Computed values

crystal; space group; theory; calculated band gap [eV]
CaSO; #44; GW (G0W0@r2SCAN); 3.42